monoclinic Rb2NaMnO4 in P21/m, substitutional S impurity at the O site (site 1 of 3), 1 in 16; HSE06; substitutional energy 1.8 eV
CrNi6Sb in P4/mmm, Mn substituting for Ni (next to 2 Cr, 8 Ni and 2 Sb), 1 in 24; PBEsol (remark: doubtful); substitutional energy -0.1 eV
monoclinic CsCuBi2S4 in P21/m, substitutional Se impurity at the S site (next to 4 Bi), 1 in 16; PET-OMAD-S (machine-learned potential); substitutional energy 0.1 eV
bcc Au, substitutional Ca dopant, 1 in 32; PET-MAD-S 1.6 (machine-learned potential); substitutional energy -2.4 eV
cubic Sr3InO in Pm-3m, substitutional Sn impurity at the In site, 1 in 7; MACE-MPA-0 (machine-learned potential); substitutional energy -1.0 eV
cubic HfZrMoRh in F-43m, substitutional Ni impurity at the Rh site, 1 in 8; HSE06; substitutional energy 1.4 eV
tetragonal ordered Ge0.25Si0.75 in P-4m2, substitutional Co impurity at the Si site (site 3 of 4), 1 in 24; HSE06 (remark: doubtful: it includes the strain energy of another functional's geometry); substitutional energy 2.0 eV
orthorhombic Sr2Au4ZnAl3 in C222, substitutional Pt impurity at the Au site (site 1 of 3), 1 in 12; PBEsol; substitutional energy -0.7 eV
rhombohedral SnS2 in R-3m, substitutional Sc impurity at the Sn site (site 2 of 2), 1 in 12; HSE06+D3(BJ) (remark: doubtful: it includes the strain energy of another functional's geometry); substitutional energy -2.2 eV
rhombohedral ordered Cd0.25Hg0.25Zn0.5Te in R3m, substitutional Ag impurity at the Zn site (site 2 of 2), 1 in 8; BLYP (remark: doubtful: it includes the strain energy of another functional's geometry); substitutional energy 1.0 eV
hexagonal Ba5Al5P in P-6m2, substitutional Sr impurity at the Ba site (9-fold site), 1 in 15; PBEsol; substitutional energy 0.2 eV
trigonal Mg3Cd3Se5Te in P3m1, substitutional As impurity at the Se site (site 5 of 5), 1 in 20; MACE-MPA-0 (machine-learned potential); substitutional energy 1.9 eV
orthorhombic PbZrO3 in Imma, substitutional Cu impurity at the Pb site, 1 in 8; HSE06 (remark: doubtful: it includes the strain energy of another functional's geometry); substitutional energy 3.0 eV
LiCd2AlSe4 in I-4, Sn substituting for Al, 1 in 5; r2SCAN+rVV10; substitutional energy 2.4 eV
rhombohedral BaSr2Cu in R3m, substitutional Ca impurity at the Sr site (site 2 of 2), 1 in 14; LDA (remark: doubtful: it includes the strain energy of another functional's geometry); substitutional energy 0.0 eV
rhombohedral CaBi2RuO6 in R3, substitutional Cd impurity at the Bi site (site 1 of 2), 1 in 6; r2SCAN (remark: doubtful: the reference from which the result counts may be unsound); substitutional energy -0.6 eV